Simulation summary

MoTe$_{2}$, freestanding sheet, +0.8% biaxial strain in its plane; DFT-PBEsol; work function 4.55 eV
GeSeTe, sheet, -1% biaxial strain in its plane; SOGGA (remark: doubtful); work function 4.90 eV
CuCl$_{2}$, freestanding sheet, +2.4% uniaxial strain in its plane, at right angles to a shortest lattice vector; DFT (LDA) (remark: doubtful); work function 6.75 eV